Simulation summary

| compound | symmetry | system | theory | remark | result |
|---|---|---|---|---|---|
| gas-phase ion-pair formation e⁻ + SiHMe(OEt) → SiHMe⁻ + OEt⁺ (rearranged) + e⁻ | - | - | CCSD(T)//ωB97X-D3(BJ) | not checked against measurements | 0 K thermochemical limit for the reaction 9.38 eV |
| 3R-MoS2 | R3m | Cr on Mo's site | r²SCAN+rVV10 | - | d_min(Cr–S), q = -1 2.31 angstrom; off-centre displacement of the Cr atom at charge -1 0.08 angstrom |
| GaMe3 adsorbed on 4H-SiC(0001), with one H on each top Si atom | - | 1.02 intact molecules per nm² | r²SCAN+rVV10 | - | net atoms-in-molecules (Bader) charge on the adsorbate -0.02 e; vacuum energy level shift on adsorption 0.08 eV |
| bare W(110) | - | inhibitor layer of phenylphosphonic acid (bound by PhPO3H2 → PC6H6O3* + ½ H2), 1.48 nm² cell | r²SCAN+rVV10 | this method missed its lab check on layers' densities and losses | saturation packing density, limited by available sites or by a loss of over 2.0 eV in energy gain relative to the first molecule 2.0 molecules per nm² |
| *CH3CH2CH2 → *CH3CHCH2 + *H on Al3Ta(110) (Al-terminated) | - | - | rev-vdW-DF2 | this method missed its lab check | activation barrier relative to the adsorbed reactant 1.08 eV |
| amorphous In-Ga-Zn oxide (In:Ga:Zn = 1:1:2) | - | O atom (bonded to 1 In, 1 Ga and 1 Zn at 1.83 to 2.11 Å), defect-free, quenched sample 2 | r²SCAN with semicore states | such values missed their lab check; a learned potential made the glass | ¹⁷O quadrupole coupling C_Q (eQV_zz/h) 5.87 MHz |
| antipolar orthorhombic (Pbca) Hf0.5Zr0.5O2 with Al on 6.25% of the cation sites and compensating vacancies on 1.56% of the O sites | - | stress-free, one quasi-random Hf15Zr15Al2O63 cell | r²SCAN+rVV10 | - | V/N_cation 32.94 Å3 |
| isolated neutral W–Bi diatomic system | - | lowest-lying state found, unrestricted orbitals | scalar-relativistic r²SCAN | - | number of spin-up minus spin-down electrons with the atoms 0.5 Å apart 1; number of spin-up minus spin-down electrons with the atoms 0.6 Å apart 1; number of spin-up minus spin-down electrons with the atoms 0.7 Å apart 1; number of spin-up minus spin-down electrons with the atoms 0.8 Å apart 1; number of spin-up minus spin-down electrons with the atoms 0.9 Å apart 1; number of spin-up minus spin-down electrons with the atoms 1 Å apart 1 |
| W_S in free-standing monolayer 2H-WS2 under 2% biaxial tensile strain | - | - | r²SCAN+rVV10 | such values missed their lab check | donor level (0/+) above E_v 0.38 eV; donor level (0/+) below E_c 1.09 eV; CTL (+1/0) w.r.t. vacuum -5.44 eV; acceptor level (-/0) above E_v 1.45 eV; acceptor level (-/0) below E_c 0.02 eV; CTL (0/-1) w.r.t. vacuum -4.37 eV |
| adlayer of Cp on Ir(111) | - | 1.61 nm² of surface per periodic cell | rev-vdW-DF2 | at best metastable in rev-vdW-DF2; a forced packing, past saturation | work function at a coverage of 5.0 per nm² 4.11 eV; average Bader charge per adsorbate at a coverage of 5.0 nm⁻² -0.24 e |
| gadolinium-doped Hf0.5Zr0.5O2 in the polar Pca2_1 phase, Gd on 6.25% of cation sites with compensating V_O on 1.56% of O sites | - | (111) thin film, in-plane biaxial strain -1%, one Hf15Zr15Gd2O63 quasirandom supercell, homogeneous ferroelectric switching along the polar/spacer layer-exchange path | r²SCAN+rVV10 | - | mean distance moved by the anions relative to the cations 0.555 angstrom; mean effective charge of an anion over its switching displacement -1.96 e |
| amorphous MoO3 with 4.1 OH per nm² (a model of molybdenum's native oxide) | - | reaction Hacac → acac* + H* (by O-H scission; Hacac = acetylacetone (enol)), 1.46 nm² cell, gas at 10 Pa | transition-state theory on rev-vdW-DF2//r²SCAN+rVV10 | this method missed its lab check on sticking probabilities; a structure isn't fully relaxed; one patch of a glass that a learned potential made; with estimated vibrations | log10 of the rate constant from the adsorbed state in s⁻¹ at 250 °C 9.6 |